Simulation summary

crystal  space group  case  functional  result
LaPt<sub>4</sub>Sn  F-43m, No. 216  -  r2SCAN meta-GGA  V<sub>zz</sub>(Pt) -27.2 ×10²¹ V/m²; Pt quadrupolar asymmetry parameter η<sub>Q</sub> 0.00
HfSe<sub>2</sub> monolayer in contact with Re (0001)  -  -  r2SCAN+rVV10  shift of the vacuum level caused by the 2D overlayer -0.375 eV
BaOs<sub>2</sub>O<sub>8</sub>  C2/m, No. 12  -  r2SCAN+rVV10  V<sub>zz</sub>(Os) -10.8 ×10²¹ V/m²; Os quadrupolar asymmetry parameter η<sub>Q</sub> 0.79
CeScH<sub>2</sub>Br<sub>4</sub>  P-6m2, No. 187  -  HSE06 hybrid DFT  calculated minimum direct band gap 3.23 eV
Hg2Mo5O16  P2/c  -  r2SCAN meta-GGA  V<sub>zz</sub>(Hg) -32.2 ×10²¹ V/m²; Hg quadrupolar asymmetry parameter η<sub>Q</sub> 0.13; size of the Hg NMR quadrupolar coupling C<sub>Q</sub> 301 MHz; highest-frequency Hg NQR line 151 MHz
Ag<sub>2</sub>HgSnS<sub>4</sub>  I-42m, No. 121  -  r2SCAN+rVV10  V<sub>zz</sub>(Hg) 8.59 ×10²¹ V/m²; Hg quadrupolar asymmetry parameter η<sub>Q</sub> 0.00; size of the Hg NMR quadrupolar coupling C<sub>Q</sub> 80.4 MHz; highest-frequency Hg NQR line 40.2 MHz
diamond-cubic Ge  Fd-3m, No. 227  vacancy-vacancy pair (V<sub>Ge</sub>–V<sub>Ge</sub>)  HSE06 hybrid DFT  E<sub>bind</sub> for (V<sub>Ge</sub>–V<sub>Ge</sub>)<sup>-2</sup> formed from V<sub>Ge</sub><sup>-1</sup> + V<sub>Ge</sub><sup>-1</sup> (energy released on pairing) 1.45 eV; E<sub>bind</sub> for (V<sub>Ge</sub>–V<sub>Ge</sub>)<sup>-3</sup> formed from V<sub>Ge</sub><sup>-2</sup> + V<sub>Ge</sub><sup>-1</sup> (energy released on pairing) 1.33 eV; E<sub>bind</sub> for (V<sub>Ge</sub>–V<sub>Ge</sub>)<sup>-4</sup> formed from V<sub>Ge</sub><sup>-2</sup> + V<sub>Ge</sub><sup>-2</sup> (energy released on pairing) 1.01 eV
TiCoIrGe  I-4m2, No. 119  -  r2SCAN meta-GGA  V<sub>zz</sub>(Ir) -0.09 ×10²¹ V/m²; Ir quadrupolar asymmetry parameter η<sub>Q</sub> 0.00; size of the Ir NMR quadrupolar coupling C<sub>Q</sub> 1.72 MHz; highest-frequency Ir NQR line 0.859 MHz